First-principles data

Compound, Space group, Theory, Result
B2 HfCo, Pm-3m, r²SCAN0, magnetic moment 0.50 μB/atom
KAg2PS4, No. 121, MS2, formation energy from the elements -0.49 eV atom⁻¹